Computed values

[r²SCAN] LaCu7O12 (lanthanum copper oxide) [Im-3, No. 204]: B/G = 2.11, longitudinal sound velocity v_L = 7.04 km/s, shear-wave speed c_s = 3.79 km/s, average sound velocity = 4.23 km/s, θ_D = 591 K, minimum lattice thermal conductivity = 1.8 W/(m·K)
[r2SCAN + SOC] KSr2Cd2Sb3 [Pnma]: SOC-corrected r2SCAN band gap = 0.29 eV
[r²SCAN] LaMn4S8 (lanthanum manganese sulfide) [R-3m, No. 166]: ΔH_f = -1.1 eV atom⁻¹
[r²SCAN] intermetallic La6PdCu [I4/mmm, No. 139]: relative change in magnetic moment per unit volumetric strain, (dM/M)/(dV/V) = 0.94, incompressibility K = 36.9 GPa
[r²SCAN] Zr2CuP [P21/m]: ΔH_f = -0.9 eV atom⁻¹
[r2SCAN+rVV10 shifted to the HSE06 gap] C15H10Cl2N2O2 [P-1, No. 2]: calculated onset–gap separation (E_onset − E_gap) = 0.00 eV, threshold energy for direct absorption of 10 per micrometer = 2.80 eV, coefficient of direct absorption for 589 nm light = 0.00 per μm, ideal PCE at 0.5 μm absorber thickness (direct transitions only) = 7.0 %
[r2SCAN+rVV10] La3SnSb2 [Immm]: real part of the relative permittivity at 633 nm = 4.4, ε_2 at 633 nm = 8.9
[r²SCAN] intermetallic ScRh6Ga5 [Cmmm, No. 65]: intraband plasma frequency = 3.98 eV, √⟨v_F²⟩ = 5.36 ×10⁵ m/s, figure of merit ρ_0λ = 18.9 ×10⁻¹⁶ Ω m², lowest plasma frequency ω_p = 3.41 eV, maximum Drude plasma frequency = 4.45 eV, best-axis ρλ = 15.7 ×10⁻¹⁶ Ω m²
[r²SCAN] Sr3LaIn2 [Pmc21]: calculated E_gap = 0.0 eV
[r²SCAN] Ba2Ag3InGe4 (barium silver indium germanide) [P-4m2, No. 115]: average net Bader charge per Ba atom = 1.28 e, average net Bader charge per Ag atom = -0.36 e, average net Bader charge per In atom = 0.26 e, average net Bader charge per Ge atom = -0.44 e
[r²SCAN] intermetallic Cu2Ag2Zn3 [C2/m, No. 12]: Cu 3d PDOS at E_F (states/eV/Cu atom) = 0.074, Ag 4d PDOS at E_F (states/eV/Ag atom) = 0.042, Zn 3d PDOS at E_F (states/eV/Zn atom) = 0.005
[r²SCAN] intermetallic Sr3AlSn2 [Pnma, No. 62]: density of states at the Fermi energy including spin-orbit interaction = 0.18 per eV per atom